Calculated properties

* Hf3TiN4 (space group No. 123), Ti_Hf^× center (site 2 of 2), 32-atom supercell: DFT-PBEsol DOS near EF (about ±0.4 eV) 0.379 states/eV per atom
* Zn2HgBiI3 (space group No. 6): DFT (r2SCAN) mass density 5.703 g/cm³, mean nearest-neighbour distance 2.668 Å, a-axis length 7.391 Å, unit-cell edge length b 4.595 Å, lattice parameter c 7.906 Å, lattice angle β of the conventional cell 92.58 °
* Ir3Ni7 (space group No. 12), (1 1 0) surface, 10.4 Å thin film: DFT (r2SCAN) mean nearest-neighbour distance 2.454 Å, slab thickness between the outermost nuclei 9.419 Å, minimum interatomic distance 2.409 Å
* ZrNbSe2Te2 (space group No. 10): DFT (LDA) DOS near EF (about ±0.4 eV) 0.558 states/eV per atom
* CaPtGa6 (space group P4/mmm), Co substituting for Pt, 1 in 4: hybrid DFT (HSE06) DOS near EF (about ±0.4 eV) 0.250 states/eV per atom
* Sb6STe8 (space group No. 8): HSE06+D3 average spacing between adjacent layers 10.23 Å
* InAuNiSn (space group No. 12), (0 1 0) surface, 4.1 Å thin film: DFT (r2SCAN) mean nearest-neighbour distance 2.567 Å, slab thickness between the outermost nuclei 3.154 Å, minimum interatomic distance 2.519 Å
* SrCa5Mg4 (space group No. 123), Hf_Ca center (site 2 of 3), 1 out of 20: hybrid DFT (HSE06) (remark: doubtful: it includes the strain energy of another functional's geometry) energy of substitution 1.91 eV